Calculated properties

## N dangling bond (backed by two Si) near the interface of Si3N4 on GaN(1-100), 3.4 Å into the amorphous Si3N4 from interface 2, total charge 0, reaction: N• + H2 → N-H + H
r²SCAN results
remark: one path at one site in one model; the released atom ends up bonded, not free; more than one step, with one saddle converged; only H's modes are counted; not checked against measurements
zero-point correction to the forward barrier (with hydrogen): -0.088 eV
zero-point correction to the forward barrier (with deuterium): -0.062 eV
zero-point correction to the reverse barrier (with hydrogen): -0.266 eV
zero-point correction to the reverse barrier (with deuterium): -0.188 eV
zero-point correction to the reaction energy (with hydrogen): 0.177 eV
zero-point correction to the reaction energy (with deuterium): 0.126 eV

## O vacancy close to the GaN(0001)/Al$_{2}$SiO$_{5}$ interface, 5.0 Å into the amorphous Al2SiO5 from interface 1, the Ga face, (0001), of GaN against Al2SiO5, total charge 0, reaction: the O vacancy + H2 → 2 H on its cations
r²SCAN results
remark: one path at one site in one model; may include a change elsewhere in the stack; only H's modes are counted; not checked against measurements
zero-point correction to the forward barrier (with hydrogen): 0.012 eV
zero-point correction to the forward barrier (with deuterium): 0.008 eV
zero-point correction to the reverse barrier (with hydrogen): -0.061 eV
zero-point correction to the reverse barrier (with deuterium): -0.043 eV
zero-point correction to the reaction energy (with hydrogen): 0.073 eV
zero-point correction to the reaction energy (with deuterium): 0.051 eV